A Na atom occupying a Sc lattice site in rocksalt ScS (1 in every 16 substituted) was studied in HSE06 hybrid DFT, where its DOS within ~0.4 eV of E_F equals 0.406 states/eV per atom.

1T-titanium ditelluride [#164] was studied in optB88-vdW, where its DOS within ~0.4 eV of E_F equals 0.547 states/eV per atom.

A neutral W antisite on the Ru site (W_Ru) in NbWRuCo5 [#25] (supercell size: 32 atoms) was studied in rev-vdW-DF2, where its DOS within ~0.4 eV of E_F equals 0.938 states/eV per atom.

Within SG4, IrIn3 [P42/mnm] is found to have a DOS within ~0.4 eV of E_F of 0.315 states/eV per atom.